- Ta4BC (P4/mcc), vanadium-for-Ta substitution, substitution level 1/16: r²SCAN+SOC (remark: doubtful: the cells may differ in a second way, such as a distortion that only some of them made, so their differences needn't come from the stated change) density of states within about 0.4 eV of the Fermi energy 0.433 states/eV per atom
- TaMoN2 (Pmm2): revTPSS density of states within about 0.4 eV of the Fermi energy 0.398 states/eV per atom
- Ti5CN4 (I4/m), Mn-for-Ti substitution (Mn(Ti)) (next to 2 C and 4 N), dopant: Mn, 20%: SCAN density of states within about 0.4 eV of the Fermi energy 0.375 states/eV per atom, spin polarization P close to the Fermi level 6.29 %, net spin magnetic moment per cell 3.703 μ_B, highest spin magnetic moment among all atomic sites 3.638 μ_B
- wurtzite AgBr (11-20) (P63mc), film 4.4 angstroms in thickness: LDA surface formation energy 0.22 J m⁻²
- GaAlSb2 (Pmc21), (010) surface, 7.5 Å film: HSE06@PBE calculated band gap 1.32 eV
- BiSbTe3 (P2/m): PBE+D3(BJ) ΔHf -0.18 eV/atom
- In3GaSe2S2 (Pm): HSE06+D3(BJ)-ATM (remark: doubtful: it includes the strain energy of another functional's geometry) energy of mixing ΔE_mix (reference states: In3GaSe4 and In3GaS4, both in space group Pm) 5.879 meV/atom
- ordered MgSn2.5Ge0.5O4 (Pm): PBEsol hole effective mass (harmonic mean over directions) 6.830 m₀
- InBP2 (R3m): PBEsol atomic volume 17.9 Å³ per atom
- GaAs, (110) thin film, about 10 Å thick, with antimony in place of the outermost arsenic: PBE+D3 ionization potential (IP) 4.48 eV
- CdZnNBr (R3m), (11-20) surface, 3.5 Å film: PBE ionization potential (IP) 4.53 eV
- InCu3O2 (0001) (R-3m), film 6.5 angstroms in thickness: r²SCAN ionization potential (IP) 4.81 eV
- TiNbSiGe (Cm): PBE unit-cell parameter a 8.897 Å, b-axis lattice constant 3.619 Å, lattice constant c 4.658 Å, density 6.276 g/cm³, average nearest-neighbor distance 2.584 Å, β (conventional cell) 121.6 °
- β-Ga2O3 (100) (C2/m), film 17.9 angstroms in thickness: HSE06@PBE ionization potential (IP) 8.39 eV
- Te (Pm-3m), (001) surface, 19.2 Å film: PBE density of states within about 0.2 eV of the Fermi energy 0.622 states/eV per atom
- chalcopyrite CuGaS2 (I-42d), (110) surface, 7.5 Å film: HSEsol calculated smallest direct gap 2.626 eV; vs expt.: bulk CuGaS2 (chalcopyrite, I-42d): band gap 2.43 eV (300 K)
- AgNiAl (110) (I4mm), film 4.2 angstroms in thickness: optB88-vdW density of states within about 0.2 eV of the Fermi energy 0.548 states/eV per atom
- ZrSnS4 (P-3m1), neutral S-on-Sn antisite, 24-atom cell, from the pure elements: r²SCAN+rVV10 (remark: doubtful: it includes the strain energy of another functional's geometry) formation enthalpy 3.37 eV
- CoTe2 (010) (Pnnm), film 18.6 angstroms in thickness: PBEsol surface formation energy 0.47 J m⁻²
- ZrTiCS (11-20) (R3m), film 6.7 angstroms in thickness: RPBE (remark: doubtful: it includes the strain energy of another functional's geometry) surface formation energy 1.74 J m⁻²
- In2GaP3 (P3m1): optB88-vdW (remark: doubtful: it includes the strain energy of another functional's geometry) ΔHf -0.24 eV/atom
- MoCrSi2 (001) (P21), film 4.7 angstroms in thickness: LDA (remark: doubtful: it includes the strain energy of another functional's geometry) surface formation energy 2.52 J m⁻²
- WS2 (P63/mmc), Ga-for-W substitution (Ga(W)), dopant: Ga, 12.5%: HSE06 (remark: doubtful) calculated maximum gap around the Fermi energy 0.648 eV, net spin magnetic moment per cell 0.500 μ_B, highest spin magnetic moment among all atomic sites 0.106 μ_B; vs expt.: undoped WS2 (P63/mmc): band gap 1.4 eV (bulk, indirect)
- GaP (110), film 7.8 angstroms in thickness: PBEsol surface formation energy 0.86 J m⁻²; vs expt.: surface energy 0.94 J/m² ((110) face, fracture energy, fracture experiments)